Simulation summary

Formula & Method & Remark & Desorption rate constant at 200 °C, log10(k/s⁻¹) & Desorption rate constant at 300 °C, log10(k/s⁻¹) & Desorption rate constant at 400 °C, log10(k/s⁻¹) \\
\hline
surface-bound Al(C$_2$H$_5$)Cl$_2$ on aluminum-terminated Ni$_2$Al$_3$(10$\bar{1}$1) & detailed balance with unit sticking on optB88-vdW//rev-vdW-DF2 & the same calculation in rev-vdW-DF2 missed its lab check on binding energies & -8.4 & -3.9 & -0.8 \\